Calculated properties

Li2MgSnSe3S [Pc] was studied in DFT-PBEsol, where its electron effective mass equals 0.31 electron masses.
A neutral Ni vacancy (13-fold site) in PtNi3Si2 [P4mm] (24-atom cell) was studied in DFT-HSE06, where its density of states within about 0.4 eV of the Fermi level equals 0.190 states/eV per atom.
The (010) face of Pt4NiGa [Cmmm] (11.1 Å film) was studied in DFT-r2SCAN, where its density of states within about 0.2 eV of the Fermi level equals 0.668 states/eV per atom, its spin polarisation near the Fermi level equals -42.53 % and its largest spin moment on one atom equals 0.994 μB.
Within DFT-r2SCAN, neutral antisite Nb on the Ag sublattice (Nb_Ag) (site 2 of 3) in Ag6TaNbS8 [P-4m2] (32-atom cell, from the pure elements) is found to have a formation energy of 0.2 eV.
In2Al6As6BiSb [Cm] was studied in DFT-PBEsol, where its volume equals 26 Å³ per atom.
Sr substituting for Ba in Ba2Pt3ZnSi4 [C222] (1 in 6) was studied in HSE12, where its density of states within about 0.4 eV of the Fermi level equals 0.328 states/eV per atom.
An atomically thin sheet of HfZr2TiS8 [P2] (2 layers) was studied in r2SCAN+D3(BJ), where its calculated band gap equals 1.1 eV.
Within DFT-r2SCAN, Sn2Ge3 [C2] is found to have a lattice constant a of 13.47 Å, a lattice constant b of 6.044 Å and a lattice constant c of 9.513 Å.
Hg2Mg3STe4 [Cm] was studied in DFT-PBEsol, where its volume equals 32 Å³ per atom.
Neutral antisite Mo on the W sublattice (Mo_W) (next to 3 As and 4 P) in W2Mo2P5As3 [Cm] (36-atom cell, from the pure elements) was studied in DFT-HSE06 (remark: doubtful: it includes the strain energy of another functional's geometry), where its formation energy equals -0.6 eV.
A Mn dopant on a Cr site (Mn_Cr) in Y2CrMoCSi2 [Cm] (1 in 4) was studied in DFT-PBEsol, where its substitution energy equals -0.2 eV.
Within rev-vdW-DF2, a neutral N self-interstitial (N_i) in MgZr3N [Cmcm] (30-atom cell) is found to have a density of states within about 0.4 eV of the Fermi level of 0.639 states/eV per atom.
Neutral interstitial O (O_i) in SnSi2Ge3 [Pm] (24-atom cell, from the pure elements) was studied in DFT-HSE06 (remark: doubtful: it includes the strain energy of another functional's geometry), where its formation energy equals -2.3 eV.
A (001) film of ScSe2 (about 10 Å thick) was studied in DFT (LDA), where its electron affinity equals 4.6 eV.
Within DFT-r2SCAN, the (100) face of ScHfIr2 [I4/mmm] (4.4 Å film) is found to have a mean distance to the nearest neighbour of 2.708 Å, a distance between the film's outermost nuclei of 2.516 Å and a shortest distance between two atoms of 2.706 Å.
Within r2SCAN+SOC, In substituting for Ga in Sc2Ir3Ga [P-3m1] (1 in 6) (remark: doubtful) is found to have a density of states within about 0.4 eV of the Fermi level of 0.213 states/eV per atom.
The (001) face of WCr [P4/nmm] (6.0 Å film) was studied in DFT-r2SCAN, where its mean distance to the nearest neighbour equals 2.466 Å, its distance between the film's outermost nuclei equals 4.036 Å and its shortest distance between two atoms equals 2.466 Å.
The (010) face of ordered Ga0.4Al0.6As [Cm] (8.0 Å film) was studied in PET-OMAD-S (machine-learned potential), where its surface energy equals 0.7 J/m².
Within DFT-HSE06, the (110) face of La3Ag4Sn2Ge2 [C2/m] (6.5 Å film) (remark: doubtful: it includes the strain energy of another functional's geometry) is found to have a surface energy of 1.1 J/m².
A neutral Pb vacancy (site 2 of 2) in Pb3SnTe4 [Cmmm] (32-atom cell, from the pure elements) was studied in BLYP (remark: doubtful: it includes the strain energy of another functional's geometry), where its formation energy equals 1.5 eV.
Within DFT-r2SCAN, ordered InP0.25As0.75 [Cm] is found to have a calculated band gap of 0.3 eV.
Within DFT-r2SCAN, a neutral Mg vacancy (V_Mg) in Ra2MgSb2 [Ibam] (30-atom cell) is found to have a calculated widest gap near the Fermi level of 1.168 eV and a calculated gap between filled and empty levels of 0.000 eV.
Within PET-OMat-S (machine-learned potential), the (110) face of MgMnF4 [C2/c] (9.2 Å film) is found to have a surface energy of 0.5 J/m².
The (001) face of Ta3Mo [Pmma] (9.2 Å film) was studied in SCAN+rVV10, where its work function equals 4.9 eV.